formula	space group	system	method	remark	result
tungsten	Im-3m	Te_W at the (112) CTB	PBEsol on r2SCAN geometries	not checked against measurements	segregation energy at the site closest to the fault plane (negative = bound) -0.387 eV; minimum segregation energy among sites near the fault, negative if attractive -0.560 eV
ruthenium metal	P6_3/mmc	Si_Ru at the (10-12) CTB	r2SCAN	not checked against measurements; the reference site may not be converged	segregation energy E_seg at the fault-plane site with the smaller atomic volume, negative if segregation is favourable -1.063 eV
W substituting for one Co atom at a depth of 1.9 Å in Co/Si-terminated CoSi2(110)	-	-	r2SCAN+rVV10 on rescaled rev-vdW-DF2 geometries	the same calculation in rev-vdW-DF2 missed its lab check on pure metals; reference state: metastable, as the impurity lies lower away from the site	segregation energy relative to the equivalent site 3.8 Å below the surface (negative if this site is favored) -0.15 eV
indium(III) phosphide	F-43m	Sb substituting for P at the (110) antiphase boundary, translated along the interface relative to the ideal geometry, total charge 0	PBEsol on r2SCAN geometries	not checked against measurements; the reference site may not be converged	segregation energy at the site closest to the fault plane (negative = bound) -0.138 eV
platinum	Fm-3m	S substituting for Pt at an intrinsic stacking fault (ISF) on (111)	PBEsol on r2SCAN geometries	not checked against measurements; a lower structure may be missing; may be too low, as whole planes slid	segregation energy at the site closest to the fault plane (negative = bound) -0.588 eV
silicon carbide	P6_3mc	interstitial hydrogen at a (0001) single Shockley-type stacking fault, (3,1) in Zhdanov notation,, 4H stacking, Zhdanov indices ordered towards the Si face, total charge +1 e	r2SCAN (VASP)	not checked against measurements; a relaxation didn't converge; uncertain by about 0.005 eV from the potential step across the fault	ΔE_seg (most stable site in or adjacent to the polar fault vs. the side where the guest is lower in energy, < 0 if bound) 0.004 eV
gallium(III) nitride	P6_3mc	Ca solute atom at an Ga lattice site near the I1 SF on (0001), q = -1	PBEsol on r2SCAN geometries	not checked against measurements	dopant segregation energy at the site closest to the fault plane, taken from the side of the polar fault with the lower dopant energy, negative values meaning segregation is favored 0.080 eV; minimum segregation energy over sites near the planar fault, for the side of the polar fault on which the defect has the lower energy, negative if bound to the fault 0.004 eV
copper	Fm-3m	Nb substituting for Cu at an intrinsic stacking fault (ISF) on (111)	RPBE on r2SCAN geometries	not checked against measurements	segregation energy at the site closest to the fault plane (negative = bound) 0.026 eV; minimum segregation energy among sites near the fault, negative if attractive -0.012 eV
AlP	F-43m	Zn on Al's site at the intrinsic stacking fault on (111), charge -1	PBEsol on rescaled r2SCAN geometries (VASP)	not checked against measurements; uncertain by about 0.005 eV from the potential step across the fault	dopant segregation energy at the site closest to the fault plane, taken from the side of the polar fault with the lower dopant energy, negative values meaning segregation is favored 0.036 eV; minimum segregation energy over sites near the planar fault, for the side of the polar fault on which the defect has the lower energy, negative if bound to the fault -0.003 eV
metallic rhodium	Fm-3m	C in an interstitial site at the coherent twin boundary with (111) twin plane	r2SCAN	not checked against measurements	segregation energy at the lowest-energy site in the fault (negative = bound) 0.151 eV; minimum segregation energy among sites near the fault, negative if attractive 0.024 eV
zinc(II) oxide	P6_3mc	copper interstitial at the I2 intrinsic stacking fault on the (0001) plane, q = +1	r2SCAN	not checked against measurements	minimum segregation energy over sites in the planar fault, for the side of the polar fault on which the defect has the lower energy, negative if bound to the fault -0.180 eV
tantalum disilicide	P6_222	nitrogen on the silicon sublattice at the (0001) stacking fault, 1/6[2-1-10] translation across the fault plane	RPBE on r2SCAN geometries	not checked against measurements; the reference site may not be converged; a lower structure may be missing	segregation energy at the site closest to the fault plane (negative = bound) -0.002 eV; minimum segregation energy among sites near the fault, negative if attractive -0.687 eV
gallium antimonide	F-43m	Sb vacancy at the intrinsic (111) stacking fault, q = +1	PBEsol on r2SCAN geometries	not checked against measurements	dopant segregation energy at the site closest to the fault plane, taken from the side of the polar fault with the lower dopant energy, negative values meaning segregation is favored -0.075 eV
gallium(III) arsenide	F-43m	Sc_Ga at the (111) CTB, rotation-type twin, total supercell charge 0	PBEsol on rescaled r2SCAN geometries (VASP)	not checked against measurements	segregation energy at the site closest to the fault plane (negative = bound) -0.062 eV; minimum segregation energy among sites near the fault, negative if attractive -0.060 eV
molybdenum	Im-3m	substitutional Ga on the Mo site at the maximum of the generalized stacking fault energy (GSFE) curve for 1/2[11-1] slip on the (112) plane	r2SCAN	not checked against measurements	segregation energy at the site closest to the fault plane (negative = bound) -0.674 eV
iridium	Fm-3m	substitutional Sn on the Ir site at the maximum of the generalized stacking fault energy (GSFE) curve for 1/6[11-2] slip on the (111) plane	PBEsol on r2SCAN geometries	not checked against measurements	segregation energy at the site closest to the fault plane (negative = bound) -0.334 eV